With r2SCAN with HSE06 band edges, we obtain for a tantalum-on-yttrium antisite defect in tetragonal TaYO4 (I41/a, no. 88) (remark: further charges may be stable) a transition level above valence band (+2/+1) of 4.09 eV, a transition level below conduction band (+2/+1) of 1.96 eV, a transition level above valence band (+1/0) of 5.05 eV and a transition level below conduction band (+1/0) of 1.00 eV.
With r2SCAN+rVV10 with HSE06 band edges, we obtain for a substitutional nickel impurity at the gallium site in orthorhombic AlGaInSb3 (Imm2, no. 44) a transition level above valence band (0/-1) of 0.15 eV, a transition level below conduction band (0/-1) of 0.80 eV, a transition level above valence band (-1/-2) of 0.74 eV and a transition level below conduction band (-1/-2) of 0.20 eV.
Calculations on an indium vacancy in hexagonal AlInO3 (P63/mmc, no. 194) with r2SCAN with HSE06 band edges yield a transition level above valence band (-2/-3) of 2.31 eV and a transition level below conduction band (-2/-3) of 1.75 eV.
Calculations on a selenium vacancy in tetragonal Li8N2Se (I41md, no. 109) with HSE06 (remark: further charges may be stable) yield a transition level above valence band (+2/+1) of 0.93 eV, a transition level below conduction band (+2/+1) of 2.08 eV, a transition level above valence band (+1/0) of 1.53 eV and a transition level below conduction band (+1/0) of 1.47 eV.
Calculations on a substitutional rhodium impurity at the silicon site in alpha-Si3N4 (direct coordinates 0.08 0.51 0, Wyckoff symbol 6c) with DD-RSH-CAM yield a transition level above valence band (+1/0) of 1.94 eV, a transition level below conduction band (+1/0) of 5.36 eV, a transition level above valence band (0/-1) of 2.99 eV, a transition level below conduction band (0/-1) of 4.30 eV, a transition level above valence band (-1/-2) of 4.62 eV and a transition level below conduction band (-1/-2) of 2.67 eV.
Calculations on a gallium–gallium defect pair (Ga_Sn–Ga_Sn) in tetragonal SnO with HSE06 yield a transition level above valence band (+2/0) of 0.26 eV, a transition level below conduction band (+2/0) of 0.35 eV, a transition level above valence band (0/-2) of 0.60 eV and a transition level below conduction band (0/-2) of 0.01 eV.
With PBE0, we obtain for Sr on Hf's site next to a vacancy of O in monoclinic HfO2 (P21/c) (remark: at or just beyond a band edge in HSE06) a transition level above valence band (-2/-3) of 6.10 eV and a transition level below conduction band (-2/-3) of 0.35 eV.
Calculations on an yttrium–vacancy defect pair (Y_Ca–V_F) in fluorite CaF2 with HSE06 (remark: at or just beyond a band edge in HSE06) yield a transition level above valence band (-1/-2) of 9.57 eV and a transition level below conduction band (-1/-2) of -0.11 eV.
Calculations on a substitutional nitrogen impurity at the selenium site in monoclinic InCdAgSe3 (Cm, no. 8) (site at 0.17 0 0.9, multiplicity 2, Wyckoff letter a) with r2SCAN+rVV10 with HSE06 band edges yield a transition level above valence band (0/-1) of 0.04 eV and a transition level below conduction band (0/-1) of 0.70 eV.
Calculations on a sulfur-on-zinc antisite defect in monoclinic ordered Hg0.5Zn0.5S (Cm, no. 8) (site at 0.49 0 0.48, multiplicity 2, Wyckoff letter a) with HSE06 yield a transition level above valence band (+4/+3) of 0.09 eV, a transition level below conduction band (+4/+3) of 1.43 eV, a transition level above valence band (+1/0) of 0.59 eV and a transition level below conduction band (+1/0) of 0.93 eV.
Calculations on a substitutional zirconium impurity at the lutetium site in monoclinic BiLuO3 (C2/c, no. 15) (direct coordinates 0.25 0.25 0, Wyckoff symbol 4c) with r2SCAN with HSE06 band edges yield a transition level above valence band (+1/0) of 3.26 eV and a transition level below conduction band (+1/0) of 0.84 eV.
With r2SCAN with HSE06 band edges, we obtain for a substitutional fluorine impurity at the oxygen site in rhombohedral ScKO2 (R-3m, no. 166) (remark: further charges may be stable) a transition level above valence band (+1/0) of 4.95 eV and a transition level below conduction band (+1/0) of 0.41 eV.